First-principles data

crystal & symmetry & case & functional & remark & result \\
\hline
amorphous Nb2O5 & - & one H2O molecule, at one cell's bottleneck, centred 2.38 Å from the nearest atom of the undisturbed glass, closest contact H to O 1.65 Å, at the transition state & r²SCAN+rVV10 & a learned potential made the glass; bonds of the glass change; for the intact gas, which may also react with the glass; a lower path may be missing & ω_harm of the guest (highest mode, fixed host) 3640 cm⁻¹; 2nd highest harmonic frequency from the guest-only partial Hessian 3350 cm⁻¹; ω_harm of the guest (3rd highest mode, fixed host) 1600 cm⁻¹; 4th highest harmonic vibrational wavenumber of the guest in the rigid glass 780 cm⁻¹; 5th highest harmonic vibrational wavenumber of the guest in the rigid glass 640 cm⁻¹; 6th highest harmonic vibrational wavenumber of the guest in the rigid glass 500 cm⁻¹ \\
adsorbate-free Ti(0001) & - & O atom (in C5HF4O2; bonded to C, and to 3 Ti of the surface; one of 2 alike) of reacted hexafluoroacetylacetone (enol) (split into C5HF4O2 (on Ti), 2 × F (on Ti) and H (on Ti)), adsorption density 0.84 nm⁻² & PBEsol ΔSCF on r²SCAN+rVV10 geometries & not checked against measurements; other products may be lower & core-level O 1s binding-energy shift (relative to O bonded to C in gaseous Hhfac, after adding the adsorbate-free surface's work function) -1.64 eV \\
bixbyite-type Y2O3(111) with 1.5 HBr per nm² adsorbed on the clean surface & - & 1.94 nm² surface cell & r²SCAN+rVV10 & from a provisional projection & back-bond strength as mean ICOHP before modification, Y–O bonds that stay intact at surface Y bonding to 1 added Br -4.04 eV; ⟨ICOHP⟩ of intact Y–O backbonds, after modification, surface Y with 1 added Br -3.73 eV \\
one adsorbed Mn atom on an Ta(100) substrate & - & - & r²SCAN+rVV10 & functionals disagree on its spin & d_min(adatom–Ta) at the saddle point of the lowest-energy hopping path 2.34 Å; saddle-point height over the outermost atom of the clean surface, lowest-energy hopping path 1.13 Å; Bader charge at the transition state for the most favourable hop -0.24 e; magnitude of the adatom's Hirshfeld spin moment at the transition state of the lowest-barrier hop 3.40 μB \\
amorphous Ga-Zn oxide (Ga:Zn = 2:1) & - & O atom (bonded to 3 Ga; 3.04 Å from the defect) at an O vacancy (charge +2; the missing O was bonded to 3 Ga; nearest metals Ga at 2.0 Å, Ga at 2.5 Å, Ga at 3.1 Å, Ga at 3.5 Å and Ga at 3.5 Å) & r2SCAN meta-GGA & such values missed their lab check; a learned potential made the glass & oxygen-17 quadrupolar coupling C_Q 6.28 MHz; asymmetry parameter η of the electric field gradient tensor 0.53 \\
GaN, layered hexagonal, buckling suppressed by constraint, In dopant on 8.33% of cation sites & - & epitaxially strained to the (0001) plane of the wurtzite phase at 0% biaxial strain, single Ga44In4N48 SQS & r²SCAN+rVV10 & - & ECN(Ga) 3.1; average first-shell bond length of Ga 1.844 Å; ECN(In) 3.6; average first-shell bond length of In 2.065 Å; ECN(N) 3.0; average first-shell bond length of N 1.851 Å \\
polar Pca2₁ phase of HfO2 with 12.5 cat.% Gd and F on 6.25% of anion sites & - & unstressed, one Hf28Gd4O60F4 special quasi-random structure, single-domain, long axis labelled 1, positive 3 along the polarization relative to the fluorite parent phase & DFT-LDA & not checked against measurements & elastic constant C11 399 GPa; elastic constant C22 388 GPa; elastic constant C33 380 GPa; elastic constant C23 141 GPa; elastic constant C13 138 GPa; elastic constant C12 164 GPa \\
VSi2 & P6222 & free-standing 1.48 nm thick (0001) film, 7 atomic layers & PBEsol on rescaled r²SCAN geometries & - & density of states at the Fermi level 0.670 states/(eV atom) \\
3C-gallium phosphide & - & B at an interstitial site, N_defect = 1e20 cm^-3, charge state +1, free-carrier scattering omitted & r²SCAN + T-matrix and Boltzmann transport & this method missed its lab check on dopants that give free carriers; the defect's scattering is probably a little low & κ_ph at 300 K for a 20 nm phonon-boundary scattering length 5.87 W/(m K); κ_ph at 300 K for a 100 nm phonon-boundary scattering length 11.0 W/(m K); κ_ph at 300 K for a 1000 nm phonon-boundary scattering length 16.9 W/(m K) \\
non-crystalline In-Ga oxide of metal composition In:Ga = 1:2 & - & Ga atom (bonded to 4 O; to 5 O without the defect; 2.37 Å from the defect) at an O vacancy (charge 0; the missing O was bonded to 1 In and 2 Ga; nearest metals In at 1.6 Å, Ga at 1.7 Å, Ga at 2.4 Å, Ga at 3.2 Å and Ga at 3.7 Å) & HSE06 on r²SCAN geometries & such values missed their lab check; a learned potential made the glass & C_Q(⁷¹Ga) 31.5 MHz \\
La on Si's site near the interface of nitrided SiO2 on the polar faces of 4H-SiC & - & 2.9 Å into the 4H-SiC from interface 1, the Si face, (0001), of 4H-SiC against nitrided SiO2 & TASK & one site in one model; shallow levels aren't counted & stable charge state q at E_F = E_V (4H-SiC) 0.00 e; q at E_F = E_CBM (4H-SiC) -1 e \\
B1 magnesium oxide & - & Mg vacancy, total spin moment of 1 μB in the -1 charge state and 0 μB in the -2 charge state & HSE06 hybrid DFT & such energies were too low in their lab check & vertical emission energy for radiative capture of an electron by the defect in charge state -1 4.12 eV; vertical photoionisation energy for hole release from charge state -1 2.42 eV \\